Calculated properties

Crystal	Space group	Case	Functional	Remark	Result	expt.
tetragonal gallium aluminum arsenide (GaAl₂As₃)	I-4m2	biaxially strained by -2.4% in the (110) plane	PET-OMAD-S (machine-learned potential)	-	strain energy per atom 8.580 meV/atom; average in-plane stress (tensile positive) -2.552 GPa	-
monoclinic Mn-Rh compound MnRh₂	C2/m	-	SevenNet-0 (machine-learned potential)	not the ground state; without LO-TO splitting	maximum zone-center phonon frequency (no LO-TO splitting) 235 cm⁻¹	-
monoclinic Na₂Al₂S₃Se	C2	-	MACE-MPA-0+D3(BJ) (machine-learned potential)	-	average volume per atom 23 Å3/atom	-
orthorhombic MgZn₃STeSe₂	Pmm2	-	PET-OMAD-S (machine-learned potential)	-	Hill shear modulus 22.76 GPa; Hill-averaged Young's modulus 60.11 GPa; highest Γ-point phonon frequency of the simulation cell 303.8 cm⁻¹; energy of mixing ΔE_mix (reference states: MgZn₃SSe₃ and MgZn₃STe₃, both in space group Pmm2) 10.76 meV/atom; ν_VRH 0.321; polycrystalline longitudinal sound velocity 4.275 km/s	-
tetragonal Al₆P₅As	P-4m2	-1.6% uniaxial strain parallel to [001]	DFT-r2SCAN	-	lowest zone-center optical phonon frequency (negative if imaginary) 84.31 cm⁻¹; average κL at 300 K 55.90 W m⁻¹ K⁻¹; lattice thermal conductivity perpendicular to the c axis at 300 K 65.62 W m⁻¹ K⁻¹; c-axis κ_lat at 300 K 36.43 W m⁻¹ K⁻¹; Tr(κL)/3 at 300 K with zero isotopic mass variance 55.90 W m⁻¹ K⁻¹	-
V7Cr	I4/mmm	-	HISS	-	average volume per atom 13 Å3/atom	-
trigonal MoTi₅C₄Si₂	P3m1	-	DFT-r2SCAN	-	average volume per atom 12 Å3/atom	-
Rb3AgMg4Sb4	I4mm	-	DFT-r2SCAN	-	crystal density 3.964 g/cm³; average nearest-neighbor distance 3.095 Å; lattice parameter along the a axis 6.727 Å; c-axis lattice parameter 17.56 Å; mean Rb–neighbor distance (9 nearest neighbors) 3.853 Å; mean Ag–neighbor distance (9 nearest neighbors) 3.154 Å	-
tetragonal copper titanium arsenide (CuTi₂As₃)	P-4m2	constrained to the CuHf₂As₃ lattice	PET-OMat-S (machine-learned potential)	-	lowest zone-center optical phonon frequency (negative if imaginary) 62.77 cm⁻¹	-
tetragonal Mg₂GeS₄	I-42m	-	DFT-HSE06	doubtful: it includes the strain energy of another functional's geometry	formation enthalpy -1.1 eV atom⁻¹	-
tetragonal Pt-Sn compound Pt₄Sn	I4/m	-	HSE12s	-	DOS within ~0.2 eV of EF 0.461 states/eV per atom	-
monoclinic Sr₂CN₂BrI	Cm	-	DFT-PBEsol	-	average volume per atom 25 Å3/atom	-
cubic BaSrGe₂O₆	Fm-3m	-	HISS	-	theoretical Eg (direct) 2.521 eV	-
orthorhombic CoAl (cobalt aluminide)	Pmmn	-	DFT (LDA)	-	theoretical Eg 0.0 eV	CoAl (Pm-3m): band gap 0 eV (metallic, no gap)
tetragonal Sr₃Sc₂Ag₂O₅Se₂	I4/mmm	-	DFT-PBEsol	-	average volume per atom 17 Å3/atom	-
WMoSi4	P4/mmm	-	DFT-PBEsol	-	electrical resistivity at 300 K 14 μΩ cm	-